Relaxed structures from a DFT study of an N vacancy near the interface of pseudomorphic Al0.5Ga0.5N on GaN(0001)

They can include metastable forms and reference structures, such as a clean host or a free molecule. Learned potentials proposed many of the starting structures, and made any amorphous part.

A periodic cell (Al80Ga240N319, charge +2, net moment 1 μB), relaxed in HSE06:
639
Lattice="12.7344 11.0283 0 -12.7344 11.0283 0 0 0 25.6158" pbc="T T T"
N 0.001 1.839 0.721
N -4.779 4.594 0.677
N -1.591 4.597 0.723
N 1.569 4.605 0.669
N 4.791 4.605 0.722
N -6.37 7.35 0.677
N -3.183 7.354 0.722
N -0.003 7.352 0.678
N 3.184 7.354 0.722
N 6.364 7.351 0.679
N -11.142 10.11 0.723
N -7.962 10.108 0.678
N -4.774 10.111 0.722
N -1.596 10.109 0.677
N 1.593 10.111 0.722
N 4.772 10.109 0.677
N 7.961 10.111 0.721
N 11.139 10.108 0.677
N -9.554 12.843 0.669
N -6.366 12.867 0.722
N -3.187 12.865 0.677
N 0.001 12.868 0.721
N 3.181 12.866 0.677
N 6.368 12.868 0.721
N 9.548 12.865 0.677
N -4.779 15.622 0.679
N -1.59 15.625 0.721
N 1.589 15.623 0.677
N 4.776 15.625 0.721
N -3.183 18.382 0.722
N -0.003 18.379 0.677
N 3.185 18.382 0.722
Ga 3.178 3.673 0.965
Ga -3.198 3.672 1.323
Ga -0.015 3.67 1.329
Ga -4.782 6.429 1.327
Ga -1.593 6.439 1.339
Ga 1.584 6.452 1.316
Ga 4.78 6.456 1.331
Ga -9.547 9.186 1.339
Ga -6.368 9.181 1.324
Ga -3.178 9.193 1.341
Ga -0.007 9.196 1.323
Ga 3.188 9.204 1.34
Ga 6.362 9.196 1.324
Ga 9.553 9.193 1.341
Ga -11.156 11.938 1.329
Ga -7.948 11.932 1.316
Ga -4.762 11.945 1.34
Ga -1.594 11.946 1.327
Ga 4.769 11.949 1.328
Ga 11.128 11.94 1.326
Ga 1.597 11.955 1.341
Ga 7.96 11.951 1.341
Ga -6.345 14.698 1.331
Ga -3.181 14.7 1.324
Ga 0.007 14.707 1.341
Ga 3.178 14.702 1.328
Ga 6.368 14.707 1.341
Ga -4.776 17.462 1.326
Ga -1.587 17.463 1.341
Ga 1.586 17.456 1.328
Ga 4.779 17.462 1.341
Ga -0.011 20.21 1.324
N -3.188 3.672 3.288
N 0.008 3.67 3.293
N -4.776 6.432 3.29
N -1.587 6.433 3.299
N 1.599 6.431 3.285
N 4.768 6.435 3.295
N -9.55 9.196 3.299
N -6.365 9.19 3.288
N -3.18 9.192 3.299
N 0.001 9.193 3.288
N 3.185 9.188 3.299
N 6.362 9.193 3.288
N 9.55 9.192 3.299
N -1.594 11.947 3.29
N 1.594 11.949 3.299
N 4.772 11.947 3.291
N 7.96 11.949 3.298
N 11.143 11.948 3.291
N -11.145 11.958 3.293
N -7.958 11.956 3.285
N -4.777 11.95 3.299
N -6.37 14.698 3.294
N -3.184 14.7 3.288
N 0.002 14.706 3.298
N 3.181 14.705 3.291
N 6.368 14.706 3.298
N -4.782 17.459 3.292
N -1.593 17.462 3.299
N 1.588 17.462 3.291
N 4.777 17.465 3.299
N -0.008 20.218 3.288
Ga -0.016 1.83 3.944
Ga -4.782 4.596 3.932
Ga -1.627 4.602 3.934
Ga -6.366 7.346 3.932
Ga -3.191 7.355 3.93
Ga -0.022 7.379 3.937
Ga 3.182 7.369 3.945
Ga 6.39 7.379 3.938
Ga -11.155 10.077 3.933
Ga -7.948 10.077 3.937
Ga -4.771 10.107 3.93
Ga -1.593 10.115 3.933
Ga 1.592 10.117 3.931
Ga 4.774 10.118 3.934
Ga 7.959 10.114 3.93
Ga 11.137 10.108 3.934
Ga -6.354 12.858 3.944
Ga -3.178 12.864 3.934
Ga 0 12.868 3.929
Ga 3.184 12.87 3.932
Ga 6.363 12.868 3.929
Ga 9.545 12.864 3.934
Ga -4.741 15.631 3.938
Ga -1.586 15.623 3.929
Ga 1.593 15.623 3.932
Ga 4.772 15.622 3.928
Ga -3.18 18.383 3.93
Ga -0.001 18.375 3.932
Ga 3.182 18.372 3.929
Ga 1.431 4.69 4.005
Ga 4.939 4.69 4.004
Ga -9.55 12.679 4.005
N -0.001 1.838 5.891
N -4.775 4.596 5.888
N -1.589 4.594 5.886
N 1.592 4.595 5.897
N 4.775 4.595 5.896
N -6.367 7.354 5.888
N -3.183 7.351 5.887
N 0.002 7.35 5.888
N 3.182 7.352 5.892
N 6.364 7.351 5.888
N -11.144 10.113 5.886
N -7.96 10.113 5.888
N -4.776 10.109 5.887
N -1.592 10.109 5.888
N 1.59 10.109 5.887
N 4.775 10.109 5.889
N 7.957 10.109 5.887
N 11.142 10.11 5.889
N -9.551 12.867 5.897
N -6.368 12.866 5.892
N -3.184 12.867 5.889
N -0.001 12.867 5.887
N 3.183 12.867 5.889
N 6.366 12.867 5.887
N 9.551 12.867 5.889
N -4.779 15.622 5.888
N -1.594 15.624 5.886
N 1.591 15.625 5.888
N 4.774 15.625 5.886
N -3.187 18.38 5.887
N -0.001 18.382 5.888
N 3.182 18.383 5.886
Ga -3.191 3.675 6.529
Ga -0.022 3.664 6.549
Ga 3.183 3.677 6.537
Ga -4.777 6.433 6.527
Ga -1.597 6.435 6.531
Ga 1.592 6.458 6.55
Ga -9.552 9.185 6.531
Ga -6.363 9.186 6.53
Ga -3.183 9.189 6.527
Ga -0.001 9.197 6.53
Ga 3.182 9.203 6.532
Ga 6.367 9.198 6.53
Ga 9.548 9.189 6.528
Ga -11.165 11.935 6.549
Ga -7.938 11.936 6.55
Ga -4.766 11.941 6.532
Ga -1.589 11.948 6.527
Ga 7.954 11.948 6.527
Ga 11.132 11.942 6.532
Ga 1.591 11.951 6.526
Ga 4.774 11.952 6.526
Ga -6.347 14.692 6.55
Ga -3.177 14.703 6.53
Ga 0.001 14.705 6.525
Ga 3.183 14.706 6.525
Ga 6.364 14.705 6.525
Ga -4.772 17.464 6.532
Ga -1.592 17.461 6.527
Ga 1.591 17.46 6.526
Ga 4.774 17.46 6.526
Ga -0.005 20.214 6.53
Ga 4.774 6.458 6.55
N -3.183 3.677 8.481
N 0 3.676 8.49
N 3.183 3.676 8.475
N -4.776 6.434 8.48
N -1.592 6.432 8.484
N 1.592 6.432 8.488
N 4.773 6.432 8.49
N -9.552 9.192 8.484
N -6.369 9.192 8.481
N -3.185 9.19 8.483
N -0.001 9.189 8.481
N 3.182 9.189 8.485
N 6.366 9.189 8.482
N 9.549 9.19 8.483
N -11.144 11.949 8.49
N -7.96 11.949 8.488
N -4.778 11.948 8.485
N -1.593 11.947 8.481
N 1.59 11.947 8.482
N 4.775 11.947 8.48
N 7.958 11.947 8.483
N 11.143 11.948 8.482
N -6.37 14.704 8.49
N -3.186 14.705 8.481
N -0.002 14.705 8.482
N 3.183 14.705 8.48
N 6.366 14.705 8.482
N -4.778 17.461 8.482
N -1.594 17.462 8.482
N 1.591 17.463 8.48
N 4.774 17.462 8.482
N 0 20.22 8.481
Ga -0.007 1.835 9.133
Ga -4.777 4.596 9.119
Ga -1.599 4.597 9.129
Ga 1.591 4.596 9.13
Ga 4.774 4.595 9.133
Ga -6.368 7.351 9.119
Ga -3.188 7.352 9.123
Ga -0.004 7.356 9.126
Ga 3.181 7.357 9.133
Ga 6.371 7.356 9.126
Ga -11.145 10.104 9.129
Ga -7.959 10.105 9.126
Ga -4.777 10.107 9.124
Ga -1.592 10.111 9.12
Ga 1.589 10.111 9.124
Ga 4.776 10.113 9.121
Ga 7.957 10.11 9.123
Ga 11.142 10.108 9.121
Ga -9.551 12.866 9.13
Ga -6.365 12.863 9.133
Ga -3.181 12.867 9.121
Ga -0.002 12.867 9.121
Ga 3.183 12.868 9.118
Ga 6.364 12.867 9.121
Ga 9.548 12.867 9.121
Ga -4.771 15.626 9.126
Ga -1.592 15.623 9.122
Ga 1.592 15.624 9.117
Ga 4.773 15.623 9.12
Ga -3.184 18.381 9.123
Ga 0 18.38 9.119
Ga 3.181 18.378 9.122
N -0.004 1.837 11.083
N -4.774 4.596 11.072
N -1.595 4.594 11.081
N 1.594 4.596 11.076
N 4.77 4.593 11.082
N -6.366 7.354 11.072
N -3.187 7.351 11.079
N 0.001 7.353 11.076
N 3.18 7.35 11.084
N 6.367 7.353 11.076
N -11.146 10.109 11.081
N -7.959 10.111 11.076
N -4.779 10.108 11.079
N -1.591 10.11 11.073
N 1.588 10.107 11.079
N 4.776 10.11 11.074
N 7.955 10.107 11.079
N 11.143 10.111 11.074
N -9.55 12.869 11.076
N -6.371 12.865 11.084
N -3.183 12.868 11.074
N -0.004 12.865 11.078
N 3.184 12.867 11.072
N 6.363 12.865 11.078
N 9.552 12.868 11.074
N -4.776 15.624 11.076
N -1.596 15.622 11.078
N 1.592 15.625 11.071
N 4.772 15.622 11.077
N -3.188 18.379 11.079
N 0.001 18.382 11.072
N 3.18 18.38 11.078
Ga -3.189 3.675 11.721
Ga -0.001 3.677 11.715
Ga 3.18 3.675 11.729
Ga -4.779 6.432 11.719
Ga -1.592 6.435 11.712
Ga 1.587 6.433 11.726
Ga 4.776 6.435 11.715
Ga -9.55 9.19 11.712
Ga -6.37 9.188 11.721
Ga -3.183 9.191 11.709
Ga -0.004 9.19 11.722
Ga 3.184 9.194 11.712
Ga 6.364 9.19 11.722
Ga 9.551 9.191 11.709
Ga -11.143 11.947 11.715
Ga -7.962 11.945 11.726
Ga -4.773 11.947 11.712
Ga -1.594 11.946 11.72
Ga 1.592 11.949 11.708
Ga 4.771 11.947 11.719
Ga 7.958 11.949 11.709
Ga 11.137 11.945 11.723
Ga -6.366 14.706 11.715
Ga -3.186 14.703 11.721
Ga 0.001 14.706 11.707
Ga 3.18 14.703 11.717
Ga 6.367 14.706 11.707
Ga -4.778 17.461 11.723
Ga -1.591 17.462 11.708
Ga 1.588 17.46 11.718
Ga 4.776 17.462 11.707
Ga -0.004 20.216 11.721
N -3.215 3.659 13.685
N 0.03 3.694 13.665
N 3.152 3.659 13.69
N -4.807 6.416 13.684
N 1.561 6.415 13.688
N -1.562 6.451 13.663
N 4.805 6.45 13.665
N -9.521 9.209 13.663
N -6.399 9.173 13.685
N -3.154 9.208 13.661
N -0.031 9.172 13.686
N 3.213 9.208 13.663
N 6.336 9.172 13.686
N 9.58 9.208 13.661
N -7.991 11.931 13.688
N -1.623 11.93 13.684
N 4.744 11.93 13.684
N 11.112 11.93 13.686
N -11.113 11.966 13.665
N -4.746 11.965 13.663
N 1.621 11.965 13.66
N 7.989 11.965 13.66
N -6.338 14.722 13.665
N -3.215 14.687 13.686
N 0.029 14.722 13.659
N 3.152 14.687 13.683
N 6.397 14.722 13.659
N -4.807 17.444 13.687
N 1.56 17.444 13.683
N -1.562 17.479 13.66
N 4.805 17.48 13.66
N -0.031 20.202 13.685
Ga 0.001 1.839 14.285
Al -4.778 4.595 14.267
Ga -1.591 4.597 14.283
Al 1.589 4.595 14.273
Ga 4.777 4.597 14.287
Al -6.37 7.351 14.267
Ga -3.183 7.354 14.281
Al -0.003 7.352 14.27
Ga 3.185 7.354 14.284
Al 6.365 7.352 14.27
Ga -11.141 10.11 14.283
Al -7.961 10.108 14.27
Ga -4.774 10.11 14.282
Al -1.594 10.109 14.267
Ga 1.593 10.112 14.281
Al 4.773 10.11 14.268
Ga 7.96 10.111 14.281
Al 11.14 10.108 14.268
Al -9.553 12.865 14.273
Ga -6.365 12.868 14.285
Al -3.185 12.866 14.268
Ga 0.002 12.868 14.279
Al 3.181 12.866 14.266
Ga 6.368 12.868 14.279
Al 9.548 12.866 14.268
Al -4.777 15.623 14.27
Ga -1.59 15.625 14.28
Al 1.59 15.623 14.265
Ga 4.776 15.625 14.279
Ga -3.181 18.382 14.281
Al -0.002 18.379 14.267
Ga 3.185 18.381 14.28
N 0.028 1.855 16.242
N -4.809 4.577 16.162
N -1.564 4.612 16.241
N 1.559 4.576 16.169
N 4.803 4.612 16.244
N -6.401 7.334 16.162
N -0.033 7.333 16.165
N 6.333 7.333 16.166
N -3.156 7.369 16.238
N 3.211 7.369 16.242
N -11.115 10.127 16.24
N -7.992 10.091 16.165
N -4.748 10.126 16.239
N -1.625 10.091 16.163
N 1.619 10.126 16.238
N 4.742 10.091 16.163
N 7.987 10.126 16.238
N 11.109 10.091 16.163
N -9.584 12.848 16.169
N -3.217 12.848 16.163
N 3.15 12.848 16.161
N 9.517 12.848 16.163
N -6.34 12.883 16.242
N 0.028 12.883 16.237
N 6.395 12.883 16.237
N -4.809 15.605 16.166
N -1.564 15.64 16.237
N 1.558 15.605 16.161
N 4.803 15.64 16.236
N -3.156 18.397 16.238
N -0.033 18.362 16.162
N 3.211 18.397 16.237
Ga -3.195 3.671 16.805
Al 0.004 3.679 16.805
Ga 3.173 3.671 16.811
Ga -4.786 6.428 16.805
Al -1.588 6.437 16.802
Ga 1.581 6.429 16.809
Al 4.78 6.437 16.805
Al -9.547 9.192 16.801
Ga -6.377 9.184 16.805
Al -3.179 9.194 16.801
Ga -0.01 9.186 16.805
Al 3.188 9.195 16.801
Ga 6.357 9.186 16.805
Al 9.555 9.193 16.801
Al -11.138 11.95 16.805
Ga -7.969 11.941 16.809
Al -4.77 11.95 16.802
Ga -1.601 11.943 16.805
Ga 4.765 11.943 16.804
Ga 11.131 11.942 16.805
Al 1.596 11.951 16.8
Al 7.962 11.951 16.8
Al -6.362 14.708 16.805
Ga -3.192 14.699 16.805
Al 0.005 14.708 16.8
Ga 3.173 14.699 16.803
Al 6.371 14.708 16.8
Ga -4.785 17.457 16.806
Al -1.587 17.464 16.801
Ga 1.582 17.456 16.804
Al 4.779 17.464 16.8
Ga -0.011 20.212 16.805
N 0.033 3.697 18.702
N -1.559 6.454 18.697
N 4.809 6.452 18.703
N -9.518 9.209 18.697
N -3.15 9.21 18.696
N 3.217 9.211 18.697
N 9.584 9.21 18.696
N -11.109 11.967 18.702
N -4.742 11.967 18.697
N 1.625 11.968 18.695
N 7.992 11.967 18.696
N -6.335 14.725 18.703
N 0.033 14.724 18.695
N 6.4 14.724 18.695
N -1.559 17.481 18.696
N 4.808 17.481 18.695
N -3.217 3.658 18.765
N 3.151 3.658 18.776
N -4.808 6.415 18.765
N 1.559 6.415 18.771
N -6.399 9.172 18.765
N -0.032 9.173 18.765
N 6.335 9.173 18.766
N -7.992 11.929 18.771
N -1.624 11.93 18.765
N 4.743 11.93 18.764
N 11.109 11.929 18.766
N -3.216 14.686 18.765
N 3.151 14.687 18.763
N -4.807 17.444 18.766
N 1.559 17.443 18.764
N -0.033 20.2 18.765
Ga 0.005 1.841 19.33
Al -4.784 4.592 19.33
Ga -1.588 4.601 19.33
Al 1.584 4.593 19.336
Ga 4.783 4.601 19.335
Al -6.374 7.348 19.33
Ga -3.178 7.358 19.331
Al -0.009 7.351 19.33
Ga 3.191 7.361 19.33
Al 6.363 7.351 19.331
Ga -11.136 10.11 19.33
Al -7.965 10.103 19.33
Ga -4.768 10.113 19.331
Al -1.599 10.107 19.33
Ga 1.599 10.117 19.33
Al 4.769 10.108 19.33
Ga 7.966 10.115 19.331
Al 11.136 10.105 19.33
Al -9.557 12.862 19.336
Ga -6.357 12.87 19.33
Al -3.188 12.863 19.33
Ga 0.008 12.872 19.33
Al 3.177 12.864 19.33
Ga 6.374 12.872 19.33
Al 9.543 12.863 19.33
Al -4.779 15.622 19.331
Ga -1.583 15.628 19.33
Al 1.586 15.62 19.33
Ga 4.782 15.628 19.33
Ga -3.175 18.386 19.331
Al -0.006 18.376 19.33
Ga 3.191 18.383 19.33
N -4.812 4.575 21.225
N 1.557 4.575 21.24
N -6.403 7.331 21.225
N -0.038 7.334 21.226
N 6.334 7.334 21.227
N -7.994 10.086 21.226
N -1.628 10.09 21.225
N 4.74 10.091 21.226
N 11.107 10.088 21.226
N -9.586 12.847 21.24
N -3.218 12.847 21.226
N 3.148 12.847 21.224
N 9.514 12.847 21.225
N -4.809 15.605 21.226
N 1.556 15.603 21.224
N -0.036 18.359 21.225
N 0.027 1.854 21.296
N -1.565 4.614 21.295
N 4.804 4.613 21.31
N -3.155 7.37 21.295
N 3.213 7.373 21.296
N -11.113 10.124 21.295
N -4.746 10.126 21.295
N 1.621 10.128 21.295
N 7.989 10.128 21.295
N -6.335 12.883 21.296
N 0.03 12.885 21.294
N 6.396 12.885 21.294
N -1.561 15.641 21.294
N 4.805 15.641 21.293
N -3.153 18.398 21.295
N 3.213 18.397 21.294
Ga 1.579 6.438 21.849
Ga -7.962 11.934 21.849
Ga -3.199 3.67 21.856
Al -0.005 3.677 21.853
Ga 3.173 3.671 21.857
Ga -4.787 6.427 21.857
Al -1.591 6.438 21.859
Al 4.782 6.446 21.853
Al -9.547 9.189 21.859
Ga -6.375 9.181 21.857
Al -3.179 9.193 21.859
Ga -0.012 9.189 21.857
Al 3.188 9.2 21.858
Ga 6.357 9.189 21.857
Al 9.554 9.193 21.859
Al -11.145 11.944 21.853
Al -4.766 11.948 21.858
Ga -1.6 11.943 21.857
Ga 4.764 11.945 21.857
Ga 11.127 11.939 21.855
Al 1.596 11.953 21.859
Al 7.961 11.951 21.859
Al -6.354 14.705 21.853
Ga -3.19 14.699 21.857
Al 0.006 14.708 21.859
Ga 3.173 14.699 21.858
Al 6.37 14.708 21.859
Ga -4.783 17.458 21.857
Al -1.587 17.464 21.859
Ga 1.581 17.454 21.857
Al 4.779 17.463 21.859
Ga -0.013 20.209 21.856
N -3.221 3.656 23.82
N 0.024 3.694 23.755
N -4.81 6.413 23.82
N 1.554 6.424 23.818
N -1.558 6.454 23.759
N 4.812 6.464 23.757
N -9.517 9.209 23.759
N -6.4 9.168 23.82
N -3.149 9.211 23.758
N -0.035 9.174 23.82
N 3.218 9.214 23.758
N 6.333 9.174 23.821
N 9.584 9.211 23.758
N -7.986 11.921 23.818
N -1.625 11.929 23.82
N 4.74 11.929 23.82
N 11.106 11.927 23.82
N -11.116 11.96 23.755
N -4.739 11.967 23.758
N 1.626 11.969 23.757
N 7.992 11.969 23.757
N -6.323 14.722 23.757
N -3.215 14.685 23.821
N 0.036 14.725 23.757
N 3.149 14.685 23.819
N 6.4 14.725 23.757
N -4.81 17.443 23.822
N 1.557 17.442 23.82
N -1.558 17.481 23.758
N 4.81 17.481 23.758
N -0.037 20.197 23.82
N 3.149 3.657 23.862
Al 1.557 4.611 24.347
Ga 4.813 4.618 24.334
Al -9.555 12.829 24.347
Ga -0.005 1.836 24.373
Al -4.784 4.593 24.39
Ga -1.601 4.601 24.377
Al -6.372 7.346 24.39
Ga -3.183 7.357 24.381
Al -0.012 7.36 24.387
Ga 3.186 7.367 24.375
Al 6.371 7.36 24.389
Ga -11.142 10.099 24.378
Al -7.96 10.096 24.387
Ga -4.769 10.109 24.38
Al -1.597 10.111 24.39
Ga 1.595 10.118 24.38
Al 4.772 10.113 24.39
Ga 7.965 10.116 24.381
Al 11.136 10.105 24.39
Ga -6.354 12.863 24.375
Al -3.183 12.864 24.39
Ga 0.006 12.871 24.382
Al 3.18 12.867 24.391
Ga 6.37 12.871 24.381
Al 9.542 12.864 24.39
Al -4.767 15.624 24.389
Ga -1.583 15.627 24.381
Al 1.589 15.621 24.391
Ga 4.779 15.625 24.382
Ga -3.176 18.385 24.381
Al -0.004 18.375 24.39
Ga 3.188 18.378 24.381
